Within PBEsol, Pb6SeS2Te3 (P31m) (on the lattice of Hg6SeS2Te3) is found to have a frequency of the lowest Γ-point optical mode (negative values denote imaginary frequencies) of -46.24 cm-1. Within r²SCAN+rVV10, SnSi2O6 (C2) (on the lattice of TiSi2O6) is found to have a computed minimum direct energy gap of 4.240 eV. Within HSE06@PBE, Sr2NCl (R-3m) (-3% biaxial strain in the (0001) plane) is found to have a computed minimum direct energy gap of 3.066 eV. Within SevenNet-l3i5 (machine-learned potential), Al4NiCo2Mn (Cmmm, no. 65) (71% unlike-species pairs, Cmmm ordering) is found to have a bulk modulus B of 166 GPa. Within r²SCAN, Ni3Pt (C2/m, no. 12) is found to have a total magnetic moment per atom of 0.71 μB per atom. Experimentally, Ni0.75Pt0.25 (alloy) has a saturation moment per atom of 0.44 μB. Within PET-MAD-S 1.6 (machine-learned potential), GaB6As5Sb2 (R3m, no. 160) is found to have a G_VRH of 85.58 GPa, a modulus of elasticity (Hill average) of 204.0 GPa, a C11 of 231.9 GPa, a C12 of 49.13 GPa, a C13 of 41.21 GPa and a C33 of 268.4 GPa. Within TPSS, VNb3TaN5 (R3m, no. 160) (pressure: 4 GPa) is found to have a mean density of states in a window of roughly ±0.2 eV centred on EF of 0.532 states/eV per atom. sodium arsenide (Na3As) (P6_3/mmc, no. 194) was studied in PBE, where its ρ_calc equals 2.352 g/cm3, its average distance from each atom to its closest neighbor equals 2.963 Å, its a-axis length equals 5.090 Å, its length of lattice vector c equals 9.057 Å and its average distance from the As site to its 11 nearest neighbors equals 3.154 Å. Experimentally, Na3As (P63/mmc) has a density of 2.328 g/cm³ (hexagonal) and a = 5.098, c = 9 Å (AsNa3 type (hP8)). Within PET-MAD-S 1.6+D3(BJ) (machine-learned potential), silicon ditelluride (SiTe2) (Ibam, no. 72) is found to have a mean atomic volume of 34.6 Å³/atom. Within PBEsol, Ca3MnO4 (C2/m) is found to have a mean atomic volume of 12.8 Å³/atom. Within PBEsol, Pb3C2Ge (P3m1, no. 156) (pressure: 3 GPa) is found to have a mean density of states in a window of roughly ±0.4 eV centred on EF of 0.238 states/eV per atom. A two-dimensional (2D) nanosheet of indium monosulfide (InS) (at the lattice parameters of InSe) was studied in PBE+SOC, where its electron affinity χ equals 4.81 eV.